DFT results

ordered Sb$_2$Se$_{1.5}$Te$_{1.5}$ in C2/m, #12, sheet, 1 monolayer / HSE06@PBE / EA 4.3 eV
(100) In$_2$AlAs$_2$Sb surface in Imm2, #44, t$_{film}$ = 8.7 Å / SCAN / EA 3.9 eV
(100) Mg$_2$SnSiN$_4$ surface in I$\bar{4}$, #82, t$_{film}$ = 4.7 Å / PW91 / EA 3.5 eV
(11$\bar{2}$0) ordered SnS$_{0.5}$Se$_{0.5}$ surface in R$\bar{3}$m, #166, t$_{film}$ = 4.1 Å / hybrid DFT (HSE06) / EA 3.4 eV
4H-SnS2 in P63mc, sheet, 1 layer / DFT (LDA) / EA 5.4 eV; vs measured: SnS2 (P-3m1): electron affinity 4.24 eV
(110) zinc-blende Sn$_{0.5}$Ge$_{0.5}$ surface, H-capped slab of thickness 8.8 Å / DFT (PBEsol) / EA 4.0 eV
ordered Al$_{0.5}$Ga$_{0.5}$Se, sheet / DFT (LDA) (remark: doubtful) / EA 3.9 eV
HfPtS$_4$ in P2/m, #10, sheet, 1 monolayer / HSE06@PBE (remark: doubtful: the cell's symmetry or starting geometry may have kept it from a lower structure) / EA 4.9 eV
MgTe, (11-20) film, ca. 9 Å thick / hybrid DFT (HSE06) / EA 3.0 eV
anhydrite (CaSO$_4$) in Cmcm, #63, (001)-oriented surface, t$_{film}$ = 14.0 Å / DFT (r2SCAN) / EA 1.1 eV
MoSTe in Cm, #8, sheet, N = 2 layers / PBE0@PBE (remark: doubtful) / EA 2.9 eV
(010) Ga$_3$P$_2$As surface in Imm2, #44, t$_{film}$ = 17.5 Å / PBE+SOC / EA 4.2 eV